Calculations on the reaction O-Si(OEt)3* → O-SiH(OEt)2* + MeCH=O (β-hydride elimination; following O-H* + Si(OEt)4 → O-Si(OEt)3* + EtOH; the grafted Si is bonded to one O of the surface) on hydroxylated (101) surface of α-cristobalite SiO<sub>2</sub>, 4.9 OH nm⁻², all single silanols (1.63 nm² simulation cell) with r2SCAN+rVV10 yield a ΔE<sub>ZPE</sub> of activation of -0.16 eV and a zero-point energy correction to the reaction energy to the separated products of -0.20 eV.
Calculations on the etch step *AlF + *O + HF(g) + HF(g) → *AlF-F + *O-H + HF(g) (HF splitting its H-F bond over AlF and O, with a second HF as the proton's relay) on amorphous Al2O3 with 7.2 F per nm² (at a site with one Al that starts bonded to F at 1.78, O at 1.80, O at 1.88, O at 1.88 and O at 1.88 Å, 1.11 nm² cell) with r2SCAN+rVV10 (remark: one patch of a glass that a learned potential made; one site of one small amorphous model; the surface is metastable, as it has a lower form) yield a ΔZPE‡ (relative to the adsorbed state) of -0.06 eV, a zero-point vibrational energy (ZPVE) contribution to the transition state energy relative to isolated reactants of 0.06 eV, a ZPE correction to the coadsorption energy of both molecules before reaction of 0.12 eV and a ΔZPE of reaction (isolated reactants to isolated products) of 0.10 eV.
Calculations on the reaction N-H* + NiCp2 → N-Ni(C5H5)* + CpH (first ligand exchange) on β-Si3N4(0001) with 6.0 NH2 and 6.0 NH per nm² (1.50 nm² cell) with r2SCAN+rVV10 yield a ΔZPE‡ (transition state minus adsorbed state) of -0.13 eV, a zero-point vibrational energy (ZPVE) correction to the TS energy, relative to the separated reactants of -0.11 eV and a zero-point vibrational energy (ZPVE) correction to the adsorption energy of the reactant before it reacts of 0.02 eV.
Calculations on the reaction Si3H8(g) → SiH(SiH3)2* + H* (dissociative adsorption) at two top atoms that face each other across a trough (bare Si and bare Si) on otherwise H-saturated Si(110) (1.25 nm² simulation cell) with r2SCAN+rVV10 (remark: the saddle may be that of another motion) yield a ΔZPE‡ (transition state minus adsorbed state) of -0.03 eV and a zero-point vibrational energy (ZPVE) correction to the TS energy, relative to the separated reactants of -0.04 eV.